DFT results

* amorphous InZnO_x (In/Zn = 1/1), O atom (neighbours In at 2.12 Å (which has 6 O), In at 2.13 Å (6 O), In at 2.15 Å (6 O), In at 2.57 Å (5 O)), sample 2, generated by quenching, no defect introduced: r2SCAN (remark: not checked against measurements; a learned potential made the glass) initial-state O 1s binding-energy shift (relative to its element's mean in the defect-free film) -0.44 eV
* melt-quenched amorphous InGaZnO₄ (quench rate 270 K/ps), O atom (bonded to 2 In and 1 Zn; 3.73 Å from the defect) at an O vacancy (charge 0; the missing O was bonded to 2 In and 1 Zn; nearest metals Zn at 1.7 Å, In at 1.8 Å, In at 2.3 Å, Ga at 3.2 Å and Ga at 3.2 Å): r2SCAN (remark: such values missed their lab check; a learned potential made the glass) quadrupole coupling C_Q of ¹⁷O 3.59 MHz, field-gradient asymmetry η 0.59
* amorphous HfO₂ film on amorphous InGa₃Zn₂O₈, O atom (bonded to 2 Ga at 1.83 to 1.84 Å and 1 In at 2.25 Å; 2.9 Å from the defect's centre; 5.0 Å into the amorphous InGa3Zn2O8 from the interface) at an O vacancy (charge 0; 2.5 Å into the amorphous InGa3Zn2O8 from the interface) in a stack: PBEsol ΔSCF on HSE06 geometries (remark: atoms' shifts narrowly missed their lab check; one small model of the interface) core-level O 1s binding-energy shift (relative to the same atom without the defect) 0.09 eV, initial-state part of the O 1s shift (relative to the same atom without the defect) 0.16 eV, final-state (screening) part of the O 1s shift (relative to the same atom without the defect) -0.07 eV
* Al₀.₂₅Ga₀.₇₅N grown pseudomorphically on GaN(0001), Ga atom (bonded to 3 N at 1.93 to 1.94 Å; 2.0 Å from the defect's centre; 1.6 Å into the GaN from the interface at the N face (000-1) of GaN) at an N vacancy (charge +1; 0.9 Å into the GaN from the interface at the N face (000-1) of GaN) in a stack: HSE06 (remark: one small model of the interface; the alloy is an ordered stand-in) intrinsic-atomic-orbital (IAO) charge of Ga (ground state) 0.68 e
* quartz (silica) (P3₂21), vanadium dopant on a silicon site, charge -1, spin 1, about C2 symmetry, nucleus: O with 2 Si at 1.61 to 1.63 Å, 4.04 Å from the atom with the most spin, mean of 2 alike: HSE06 isotropic ¹⁷O hyperfine coupling a -0.37 MHz, axial ¹⁷O hyperfine coupling b (A∥ = a + 2b) -0.21 MHz, quadrupole coupling eQVzz/h of ¹⁷O -5.18 MHz, field-gradient asymmetry η 0.27, net spin on the atom (in its Voronoi cell) 0.001 electrons
* Ti(CH3CH(CH3)OH)(CH3CH(CH3)O)2N adsorbed on N/Ti-terminated TiN(100): r2SCAN+rVV10//rev-vdW-DF2 (remark: the same calculation in rev-vdW-DF2 missed its lab check) formation energy (against Ti(s), CH4(g), H2O(g), NH3(g) and H2(g)) 1.10 eV
* gas-phase reaction Al(C2H5)3 → Al(C2H5)2 + C2H5: optB88-vdW//PBE0-D3(BJ) (remark: not checked against measurements) reaction enthalpy at 298 K 297.9 kJ/mol
* wurtzite AlN with Y on 25% of the cation sites, stress-free, one quasi-random Al36Y12N48 cell, uniform polarization reversal through the layered hexagonal structure: r2SCAN+rVV10 (remark: this method missed its lab check; real films switch at far lower fields) intrinsic coercive field from the path's steepest slope (forward) 27.2 MV/cm, intrinsic coercive field from the path's steepest slope (backward) 24.8 MV/cm